First-principles data

| compound | space group | system | method | remark | result | experiment |
|---|---|---|---|---|---|---|
| IrPtGeSi | Pm | +1.5% biaxial strain in the (001) plane | GGA-PBE | - | density of states within about 0.2 eV of the Fermi level 0.170 states/eV per atom; energy relative to the unstrained cell 6.207 meV/atom; mean in-plane stress, positive in tension 4.205 GPa | - |
| WRu | P4/mmm | - | GGA-PBEsol | - | density of states within about 0.2 eV of the Fermi level 0.943 states/eV per atom; mean Fermi velocity 6.247 10⁵ m/s | - |
| In4As3N | P-43m | with the lattice vectors of In4P3N | LAK | doubtful | density of states within about 0.2 eV of the Fermi level 0.021 states/eV per atom | - |
| MoReS3Se | P3m1 | - | r2SCAN+rVV10 | - | density of states within about 0.2 eV of the Fermi level 0.366 states/eV per atom; spin polarisation near the Fermi level 61.63 %; largest spin moment on one atom 0.754 μB | - |
| NbPtSe4 | P2/m | under 6 GPa pressure | PBE+D3(BJ) | - | density of states within about 0.2 eV of the Fermi level 0.667 states/eV per atom | - |
| AgHg | Pm-3m | - | revPBE | - | density of states within about 0.2 eV of the Fermi level 0.262 states/eV per atom; mean Fermi velocity 14.49 10⁵ m/s | - |
| TaVN2 | P-6m2 | ε_biax = -2.4% in the (10-10) plane | SCAN | - | density of states within about 0.2 eV of the Fermi level 0.074 states/eV per atom | - |
| Fe3PtNi3 | R3m | +2.4% biaxial strain in the (0001) plane, other dimensions held | LDA | - | density of states within about 0.2 eV of the Fermi level 1.072 states/eV per atom; spin polarisation near the Fermi level -66.95 %; largest spin moment on one atom 2.798 μB | - |
| NiSe (nickel selenide) | F-43m | - | r²SCAN | - | density of states within about 0.2 eV of the Fermi level 0.969 states/eV per atom; mean Fermi velocity 5.500 10⁵ m/s | - |
| KCdWNbO6 | F-43m | - | RPBE | - | density of states within about 0.2 eV of the Fermi level 0.288 states/eV per atom | - |
| Sr2ZrRuO6 | C2/m | - | GGA-PBE | - | density of states within about 0.2 eV of the Fermi level 0.260 states/eV per atom; spin polarisation near the Fermi level -98.21 %; largest spin moment on one atom 1.410 μB | - |
| La2AlInGeSi | Imm2 | -1.5% uniaxial strain along [100] | GGA-PBEsol | - | density of states within about 0.2 eV of the Fermi level 0.290 states/eV per atom; energy relative to the unstrained cell 1.410 meV/atom; uniaxial stress, positive in tension -1.133 GPa | - |
| MoReS4 | - | sheet | WC | - | density of states within about 0.2 eV of the Fermi level 0.494 states/eV per atom | - |
| CrNiP2 | P-3m1 | - | TPSS | - | density of states within about 0.2 eV of the Fermi level 0.501 states/eV per atom; mean Fermi velocity 2.865 10⁵ m/s | - |
| GdAuIn | P-62m | sheared by +4.5% between the [11-20] and [0001] axes | GGA-PBEsol | doubtful | density of states within about 0.2 eV of the Fermi level 0.508 states/eV per atom; spin polarisation near the Fermi level -24.30 % | - |
| RuFe5Pt2 | Cmmm | - | LDA | - | density of states within about 0.2 eV of the Fermi level 1.457 states/eV per atom; spin polarisation near the Fermi level -0.61 %; largest spin moment on one atom 2.652 μB | - |
| TiNBr (titanium nitride bromide) | Cmmm | under 6 GPa pressure | GGA-PBEsol | - | density of states within about 0.2 eV of the Fermi level 0.270 states/eV per atom | - |
| Hf2Nb2CrN5 | I4/mmm | - | LDA | - | density of states within about 0.2 eV of the Fermi level 0.455 states/eV per atom; spin polarisation near the Fermi level 9.49 %; largest spin moment on one atom 2.032 μB | - |
| ordered PbGe0.5Si0.5 | R3m | - | GGA-PBE | - | density of states within about 0.2 eV of the Fermi level 0.132 states/eV per atom; shear modulus (Hill average) 22.62 GPa; Young's modulus (Hill average) 56.63 GPa; elastic constant C11 72.26 GPa; elastic constant C12 23.86 GPa; elastic constant C13 18.26 GPa | - |
| tetragonal SRO | I4/mcm | - | WC | - | density of states within about 0.2 eV of the Fermi level 0.486 states/eV per atom; spin polarisation near the Fermi level -23.54 %; largest spin moment on one atom 1.152 μB | SrRuO3 (perovskite, Pnma): ordered moment 1.4 μB (for Ru, neutron diffraction) |
| SnZrSe2Te2 | - | free-standing 2D crystal, biaxial in-plane strain ε = +1.2% | GGA-PBEsol | doubtful | density of states within about 0.2 eV of the Fermi level 0.230 states/eV per atom | - |
| B20 nickel monosilicide | - | - | GGA-PBE | - | density of states within about 0.2 eV of the Fermi level 0.349 states/eV per atom | - |
| BTaSi2 | R3m | under 8 GPa pressure | rev-vdW-DF2 | - | density of states within about 0.2 eV of the Fermi level 0.360 states/eV per atom; mean Fermi velocity 6.014 10⁵ m/s | - |
| WTaIrPt | Pmm2 | - | LAK | - | density of states within about 0.2 eV of the Fermi level 0.618 states/eV per atom; mean Fermi velocity 4.327 10⁵ m/s | - |
| ordered Si0.5Sn0.5 | Fm-3m | ε_biax = -1.5% in the (001) plane | GGA-PBE | - | density of states within about 0.2 eV of the Fermi level 0.525 states/eV per atom; mean Fermi velocity 12.66 10⁵ m/s; mean in-plane stress, positive in tension -3.133 GPa | - |
| Mn2PF | R-3m | with the lattice vectors of Ni2PF | LDA | - | density of states within about 0.2 eV of the Fermi level 1.110 states/eV per atom; mean Fermi velocity 1.803 10⁵ m/s; spin polarisation near the Fermi level -41.62 %; largest spin moment on one atom 2.337 μB | - |
| TiTaSnS6 | P3m1 | under 4 GPa pressure | MS2 | - | density of states within about 0.2 eV of the Fermi level 0.242 states/eV per atom | - |
| antifluorite magnesium plumbide | - | - | vdW-DF2 | doubtful | density of states within about 0.2 eV of the Fermi level 0.176 states/eV per atom | - |
| CSi3 | P3m1 | - | GGA-PBEsol | - | density of states within about 0.2 eV of the Fermi level 0.192 states/eV per atom | - |
| TiNbSiGe | Pmm2 | ε_biax = -2% in the (001) plane | GGA-PBEsol | - | density of states within about 0.2 eV of the Fermi level 0.529 states/eV per atom; energy relative to the unstrained cell 14.68 meV/atom; mean in-plane stress, positive in tension -7.706 GPa | - |
| Pd2Ni2SiGe3 | Pm | +3% uniaxial strain along [100] | LAK | - | density of states within about 0.2 eV of the Fermi level 0.345 states/eV per atom | - |
| TiNbMoN3 | P3m1 | - | GGA-PBEsol | - | density of states within about 0.2 eV of the Fermi level 0.440 states/eV per atom | - |